First-principles data

crystal, system, theory, remark, ECN_av(Ta), average length of the bonds formed by tantalum [Å], avg. Ta partial charge (Bader) [e], mean cation CN of N, average length of the bonds formed by nitrogen [Å], avg. N partial charge (Bader) [e]
"freestanding HfO2 membrane with (100) faces and 6 cation layers, derived from the polar oIII polymorph (Pca2_1)", "polarization along c, 1×2 supercell of 51 Å², unpassivated, 1 Ta on Hf sites and 1 N on O sites, dopants in the first subsurface cation layer", r2SCAN+rVV10, not checked against measurements; the doped film is only metastable, 5.4, 1.996, 2.85, 4, 2.170, -1.63